We ran B2GP-PLYP-D3(BJ)//ωB97X-D3(BJ) on the gas-phase dissociative ionization e⁻ + SeOCl2 → SeCl2⁺ + O + 2 e⁻ (remark: not checked against measurements) and found that its minimum energy thermochemically required for the reaction at 0 K is 12.86 eV.

When the NbCl₄⁻ + SiH₃⁺ ion-pair channel of gas-phase Nb(SiH₃)Cl₄ under electron impact is calculated with r2SCAN-D4//ωB97X-D3(BJ) (remark: not checked against measurements), the minimum energy thermochemically required for the reaction at 0 K is 7.29 eV.

When the gas-phase ion-pair formation e⁻ + Zn(NEtMe)2 → Zn(NEtMe)⁻ + NEtMe⁺ (rearranged) + e⁻ is calculated with PBE0-D3(BJ)//ωB97X-D3(BJ) (remark: not checked against measurements), the minimum energy thermochemically required for the reaction at 0 K is 6.87 eV.

When the gas-phase dissociative ionization e⁻ + SiCl2(NMe3) → SiCl(NMe3) + Cl⁺ + 2 e⁻ is calculated with ωB97M-V//ωB97X-D3(BJ) (remark: not checked against measurements), the minimum energy thermochemically required for the reaction at 0 K is 17.55 eV.

We ran ωB97M-V//ωB97X-D3(BJ) on dissociative electron ionisation of isolated SnCl₂(NH₂)₂ (products: SnCl₂(NH₂), NH₂⁺, 2 e⁻) (remark: not checked against measurements) and found that its minimum energy thermochemically required for the reaction at 0 K is 14.16 eV.

When the gas-phase electron-impact dissociative ionization AlCl(NiPr₂) + e⁻ → NiPr₂⁺ (rearranged) + AlCl + 2e⁻ is calculated with ωB97M-V//ωB97X-D3(BJ) (remark: not checked against measurements), the minimum energy thermochemically required for the reaction at 0 K is 6.74 eV.

When dissociative electron ionisation of isolated IrCl(PF₃)₂ (products: IrCl(PF₃), PF₃⁺, 2 e⁻) is calculated with ωB97M-V//ωB97X-D3(BJ) (remark: not checked against measurements; includes a large, rough spin-orbit shift), the minimum energy thermochemically required for the reaction at 0 K is 13.73 eV.

When the gas-phase dissociative electron attachment e⁻ + V(NEtMe)4 → V(NEtMe)3 + NEtMe⁻ is calculated with B2GP-PLYP-D3(BJ)//ωB97X-D3(BJ) (remark: not checked against measurements), the minimum energy thermochemically required for the reaction at 0 K is 2.70 eV.

When the gas-phase DEA reaction SiCl(NCO) + e⁻ → Si(NCO) + Cl⁻ is calculated with CCSD(T)//ωB97X-D3(BJ) (remark: not checked against measurements), the minimum energy thermochemically required for the reaction at 0 K is 0.89 eV.

We ran B2GP-PLYP-D3(BJ)//ωB97X-D3(BJ) on the gas-phase ion-pair formation e⁻ + GaCl3(OMe2) → GaCl2(OMe2)⁺ + Cl⁻ + e⁻ (remark: not checked against measurements) and found that its minimum energy thermochemically required for the reaction at 0 K is 7.43 eV.

We ran PBE0-D3(BJ)//ωB97X-D3(BJ) on the gas-phase dissociative electron attachment e⁻ + NiCl2(cod) → NiCl2⁻ + cod (cod: 1,5-cyclooctadiene) (remark: not checked against measurements) and found that its minimum energy thermochemically required for the reaction at 0 K is -1.57 eV.

When the reaction IF₇(g) + e⁻ → IF₆⁺(g) + F⁻(g) + e⁻ is calculated with r2SCAN-D4//ωB97X-D3(BJ) (remark: not checked against measurements), the minimum energy thermochemically required for the reaction at 0 K is 8.74 eV.

We ran ωB97M-V//ωB97X-D3(BJ) on the gas-phase dissociative electron attachment e⁻ + RuCpCl(CO) → RuCpCl⁻ + CO (remark: not checked against measurements; far from the other functionals; a ground state's spin is unsure) and found that its minimum energy thermochemically required for the reaction at 0 K is 0.47 eV.

When the breakup of a free Zr(OH) molecule into atomic zirconium and OH⁻ on electron capture is calculated with PBE0-D3(BJ)//ωB97X-D3(BJ) (remark: not checked against measurements; an atom's spin-orbit lowering may be too small), the minimum energy thermochemically required for the reaction at 0 K is 3.57 eV.

When the gas-phase dissociative ionization e⁻ + Ge(SiH3)2 → Ge(SiH3)⁺ + SiH3 + 2 e⁻ is calculated with r2SCAN-D4//ωB97X-D3(BJ) (remark: not checked against measurements), the minimum energy thermochemically required for the reaction at 0 K is 10.07 eV.

When the gas-phase ion-pair formation e⁻ + GaMe2(AsH3) → GaMe2⁻ + AsH3⁺ + e⁻ is calculated with r2SCAN-D4//ωB97X-D3(BJ) (remark: not checked against measurements), the minimum energy thermochemically required for the reaction at 0 K is 9.11 eV.